DFT results

Calculations on the (100) surface of NiNb2O6 (nickel niobium oxide) in Pbcn, orthorhombic (top layer O, then Nb, from the bulk band edges) with r²SCAN+U yield a conduction band minimum below the vacuum level of 7.08 eV.
With r²SCAN, we obtain for the KTi2H2F11(100) surface in P-1, triclinic (top layer 2 F, then F, from the bulk band edges) a conduction band minimum below the vacuum level of 5.13 eV.
With r²SCAN+rVV10, we obtain for the rock-salt PbSe(210) surface in Fm-3m, cubic (top layer half a plane of PbSe, then PbSe, from the bulk band edges) a conduction band minimum below the vacuum level of 3.94 eV. As measured, PbSe (Fm-3m) has an electron affinity of 4.2 eV.
With HSE06, we obtain for the clinopyroxene CaZnGe2O6(110) surface (top layer GeO2, then O, from the bulk band edges) a conduction band minimum below the vacuum level of 4.50 eV.
Calculations on the (100) surface of BaTa2O6 in Pbam (ending in O over O and O, from the bulk band edges) with HSE06 yield a conduction band minimum below the vacuum level of 2.66 eV.
With r²SCAN, we obtain for the (0001) surface of ScAl2F9 (scandium aluminum fluoride) in P-3m1, trigonal (top layer half a plane of F, then Al, from the bulk band edges) a conduction band minimum below the vacuum level of 4.24 eV.
Calculations on the (010) surface of Ca2MgSb2 (calcium magnesium antimonide) in Cmc21, orthorhombic (top layer Ca, then Sb, from the bulk band edges) with r²SCAN+rVV10 yield a conduction band minimum below the vacuum level of 2.07 eV.
With HSE06, we obtain for the C10H12Br4N2Pb(111) surface in C2/m, monoclinic (top layer Br, then Br and 2 H, from the bulk band edges) a conduction band minimum below the vacuum level of 4.93 eV.